{"compound": "HfZrO4", "space_group": "Pc", "system": "La at the Hf position, M_tot = 3 μ_B at q = +2, M_tot = 2 μ_B at q = +1", "method": "r2SCAN + one-dimensional multiphonon theory with HSE06 coupling", "remark": "the same atoms are lower as another defect; the spin is unsure; one charge would lose its carrier to a band; the host also self-traps holes; from an extrapolated curve; such values missed their lab check badly, and real capture can be far faster", "direct multiphonon hole capture cross-section at 300 K, charge state +1 [cm²]": 4.5e-22}
{"compound": "bond scission of adsorbed PH3 that gives PH2* and H* on rhodium (100)", "method": "RPBE//rev-vdW-DF2", "remark": "the saddle is mainly another motion than the bond's breaking", "energy barrier for the surface reaction from the adsorbed initial state [eV]": 0.06, "transition-state level on the energy profile, with the gas-phase reactant as zero [eV]": -1.13}
{"compound": "gaseous NiF(OH)", "system": "name: fluoro(hydroxo)nickel", "method": "binary-encounter-Bethe (BEB) theory on Hartree-Fock orbitals with an ωB97M-V threshold", "remark": "not checked against measurements", "electron collisional ionisation rate coefficient in a Maxwellian plasma with kT_e = 2 eV [m³/s]": 3.5e-17, "electron collisional ionisation rate coefficient in a Maxwellian plasma with kT_e = 3 eV [m³/s]": 4.3e-16, "electron collisional ionisation rate coefficient in a Maxwellian plasma with kT_e = 5 eV [m³/s]": 3.8e-15}
{"compound": "the gas-phase dissociative ionization e⁻ + Sn(O2CH)2 → Sn(O2CH) + O2CH⁺ (rearranged) + 2 e⁻", "method": "CCSD(T)//ωB97X-D3(BJ)", "remark": "not checked against measurements", "thermochemical threshold at 0 K [eV]": 11.83}
{"compound": "uncovered (111) face of CoSi2 with a terminal silicon–cobalt–silicon trilayer", "system": "N atom (bonded to 2 N, and to Co of the surface) of intact adsorbed benzotriazole, coverage = 0.91/nm2", "method": "RPBE ΔSCF on r2SCAN+rVV10 geometries", "remark": "not checked against measurements", "core-level N 1s binding-energy shift (relative to N bonded to 2 N in gaseous benzotriazole, after adding the adsorbate-free surface's work function) [eV]": -0.45}
{"compound": "transition state of the gas-phase reaction Hf(N(CH3)2)3Cp + cyclo[NHSiH2NHSiH2] → Hf(NHSiH2NHSiH2(cyclo[CHCHCHCHCH]))(N(CH3)2)3", "system": "singlet path; second reactant: a molecular model of a silazane ring of two Si; surface modeled: silicon nitride", "method": "ωB97X-D3(BJ)", "remark": "another of the model's groups binds in the highest saddle, which may lie too low", "bond-breaking Hf···C distance [Å]": 2.71, "Mayer bond order of the breaking Hf–C bond": 0.45, "bond-breaking Si···N distance [Å]": 1.86, "Mayer bond order of the breaking Si–N bond": 0.78, "forming Hf–N bond length [Å]": 2.25, "Mayer bond index for the forming Hf-N bond": 0.53}
{"compound": "O vacancy with added H and F near the interface of monoclinic HfO2(001) on amorphous SiO2", "system": "within monoclinic HfO2, 0.2 Å away from interface no. 1", "method": "DFT (r2SCAN)", "remark": "one site in one model; includes a wider rearrangement of the stack; not checked against measurements", "ΔE_b (positive if bound) vs. free H and F atoms, charge -1 in both initial and final states [eV]": 8.69}
{"compound": "the reaction Ni(CH2CHCH2)(Cp)* + O* → Ni(Cp)* + CH2CHCH2O* on Ni(111)", "method": "harmonic transition-state theory on RPBE//rev-vdW-DF2", "remark": "the path may rise further; only an estimate, as no saddle converged", "log10 of the forward rate constant in site⁻¹ s⁻¹ at 200 °C and unit coverages": 9.3, "log10 of the forward rate constant in site⁻¹ s⁻¹ at 300 °C and unit coverages": 9.7, "log10 of the forward rate constant in site⁻¹ s⁻¹ at 400 °C and unit coverages": 10.0, "log10 k_b (s⁻¹ per site, unit coverages) at 300 °C": 3.7}
{"compound": "Hf0.5Zr0.5O2 in the polar orthorhombic Pca2_1 phase", "system": "polar-phase (101) in-plane lattice, ε_∥ = -1%, this phase in its lowest-energy epitaxial orientation, single quasirandom Hf16Zr16O64 supercell", "method": "r2SCAN+rVV10", "remark": "not checked against measurements", "ΔE vs. polar Pca21 film [meV per formula unit]": 0.0}
{"compound": "amorphous Ga-Zn-O with Ga:Zn = 1:1", "system": "Ga atom (bonded to 5 O; 3.70 Å from the defect) at interstitial H (charge +1; as a hydroxyl; nearest metals Zn at 2.3 Å, Zn at 2.4 Å, Zn at 2.4 Å, Zn at 2.6 Å and Ga at 3.6 Å)", "method": "DFT (r2SCAN)", "remark": "not checked against measurements; a learned potential made the glass; without the cell's charged background, about 0.2 eV higher per unit of positive charge; with the core hole its sign may differ", "Ga 1s BE shift (initial state only) vs. mean Ga BE of the defect-free film [eV]": -0.07, "initial-state contribution to the Ga 1s binding energy shift, referenced to the same atom with no defect present [eV]": -0.09}
{"compound": "zircon-type ZrSiO4", "system": "F at the O position, charge 0, spin 1/2, about Cs symmetry, nucleus: O with 1 Si at 1.63 Å and 2 Zr at 2.20 to 2.26 Å, 2.26 Å from the atom with the most spin", "method": "hybrid DFT (HSE06)", "remark": "this charge is never the stable one; the sign means little, as η is near 1", "¹⁷O quadrupole coupling constant [MHz]": 2.93, "asymmetry parameter η": 0.96}
{"compound": "silicon replacing hafnium paired with a vacancy of oxygen at the 180-degree domain wall on (100) in polar orthorhombic (Pca21) Hf0.5Zr0.5O2", "system": "tetragonal pattern inverted, polar layers in registry, alternating cation planes along c, charge state 0, defect components at fractional (0, 0, 0) and (0.25, -0.25, 0.25) of the non-polar parent, O site with 3-fold coordination, 51 Å² of wall area per defect, wall motion with oxygen crossing the cation plane", "method": "r2SCAN on r2SCAN+rVV10 geometries", "remark": "not checked against measurements", "total barrier to moving the same area of domain wall with no defect present [eV]": 0.105}